Calculated properties

Compound & System & Theory & Remark & Result \\
\hline
O vacancy near the interface of orthorhombic HfO2(100) on amorphous Al2O3 & 4.6 Å into the orthorhombic HfO2 from interface 2, at a site bonded to 3 Hf & HSE06 hybrid DFT & one site in one model; this method missed its lab check & E(+1/0) − EV, with EV of amorphous Al2O3 3.56 eV; depth of the (+1/0) defect level below the conduction band edge of amorphous Al2O3 1.88 eV; Fermi energy, from the orthorhombic HfO2 VBM, at which charge states 0 and -2 are equally stable 5.31 eV; (0/-2) CTL below the CBM of orthorhombic HfO2 0.72 eV; E(0/-2) − EV, with EV of amorphous Al2O3 4.76 eV; depth of the (0/-2) defect level below the conduction band edge of amorphous Al2O3 0.68 eV \\
near-interface N_O in an a-Al2O3/a-In3GaZn2O8 stack & 6.9 Å into the amorphous In3GaZn2O8 from interface 1, at a site bonded to 1 Ga + 1 In + 2 Zn & HSE06 hybrid DFT & one site in one model; a metastable level; the glass itself may hold the carrier; includes a wider rearrangement of the stack; not converged with the cell's size; this method missed its lab check & E(+2/+1) − EV, with EV of amorphous Al2O3 1.82 eV; depth of the (+2/+1) defect level below the conduction band edge of amorphous Al2O3 3.62 eV; E(+1/0) − EV, with EV of amorphous In3GaZn2O8 2.16 eV; depth of the (+1/0) defect level below the conduction band edge of amorphous In3GaZn2O8 0.10 eV; E(+1/0) − EV, with EV of amorphous Al2O3 2.04 eV; depth of the (+1/0) defect level below the conduction band edge of amorphous Al2O3 3.40 eV \\